At the PBEsol level, an atomically thin sheet of MoSnS2Se2 (at the lattice parameters of ZrSnS2Se2) (remark: doubtful) shows a mean density of states in a window of roughly ±0.2 eV centred on EF of 0.412 states/eV per atom.
At the revTPSS level, SbNb2VO10 [Pm] (remark: doubtful: it includes the strain energy of another functional's geometry) shows an E_f of -1.99 eV atom⁻¹.
According to PBEsol, Ge5STe4 [I4/mmm, No. 139] has a V/N of 24.5 Å³/atom.
According to r2SCAN, Co2NiCu [Imm2, No. 44] (+1.2% shear deformation between [100] and [010]) has a mean density of states in a window of roughly ±0.2 eV centred on EF of 0.839 states/eV per atom, an average band velocity magnitude at EF of 3.268 10⁵ m/s, a spin polarization near the Fermi level of -67.63 % and a highest spin moment of any atom of 1.894 Bohr magnetons.
According to r2SCAN, MgZr2O5 [Cmcm, No. 63] has a calculated density of 4.418 g/cm3, an average nearest-neighbor distance of 2.028 Å, a unit-cell edge length a of 3.976 Å, a unit-cell parameter b of 10.38 Å, a lattice parameter c of 10.45 Å and an average Zr-site bond length (6 nearest neighbors) of 2.109 Å.
According to AM05, Hf5AlSiC3 [R3m, No. 160] (remark: doubtful: it includes the strain energy of another functional's geometry) has an E_f of -0.83 eV atom⁻¹.
According to PBE, YScInN3 [P3m1, No. 156] ((0001) biaxial strain, ε = +1.5%) has an εs of 60.4.
At the PBEsol level, ZrSnS2Se2 [C2, No. 5] (+1.5% [010] uniaxial strain) (remark: doubtful: it relaxed to a cell whose proportions differ from the given one's by over 8%) shows a V/N of 29.2 Å³/atom.